Computed values

hybrid DFT (HSE06) predicts that a Si atom (bonded to 1 N at 1.63 Å, 1 O at 1.66 Å and 2 Si at 2.36 Å; bonded to the added N; 1.2 Å into the Si from the interface) at a regular Si-Si bond with added N (charge 0; spin moment 1 μB; 1.2 Å into the Si from the interface) in a stack of nitrided SiO2 on Si(001) (remark: one small model of the interface) has a Si IAO charge (ground state) of 0.96 e.

hybrid DFT (HSE06) predicts that a Si atom (bonded to 1 H at 1.48 Å and 4 O at 1.70 to 1.78 Å; bonded to the added H; 4.1 Å into the amorphous SiO2 from the interface) at interstitial H (charge -1; 4.5 Å into the amorphous SiO2 from the interface) in a stack of non-crystalline Al2O3 layer over a non-crystalline SiO2 underlayer (remark: one small model of the interface) has a Si IAO charge (ground state) of 1.52 e.

hybrid DFT (HSE06) predicts that a Si atom (bonded to 4 O at 1.59 to 1.67 Å; 2.3 Å from the defect's centre; 0.9 Å into the amorphous SiO2 from the interface) at interstitial H (charge +1; 1.7 Å into the amorphous SiO2 from the interface) in a stack of m-HfO2(001) on a-SiO2 (remark: one small model of the interface) has a Si IAO charge (ground state) of 1.77 e.